First-principles data

[MS0] MgBeGe2P4 (space group I-4): hole mass (harmonic mean over directions) = 0.357 m_e
[rMGGAC] W3NbSe7Te (space group P3m1, trigonal): density of states within about 0.4 eV of the Fermi level = 0.245 states/eV per atom